Calculated properties

- a single Hf adatom on monolayer 1T-HfS2: r2SCAN+rVV10 (remark: may depend on the cell and k-mesh) closest S separation at the diffusion saddle point (lowest-barrier hop) 2.34 angstrom, saddle-point height over the outermost atom of the clean surface, lowest-energy hopping path 0.62 angstrom, Bader partial charge at the lowest-barrier hop's transition state 1.42 e, absolute Hirshfeld spin moment of the adatom at the saddle point of the easiest hop 0.23 Bohr magnetons
- single O atom adsorbed on monolayer 1T-PtS2: r2SCAN+rVV10 nearest-neighbour distance to S at the preferred adsorption site 1.47 angstrom, height above the topmost atom of the clean surface at the most stable adsorption site 1.36 angstrom, net atomic charge from Bader analysis at the most stable site -1.21 e, absolute value of the Hirshfeld-projected spin moment on the adatom, most stable site 0.00 Bohr magnetons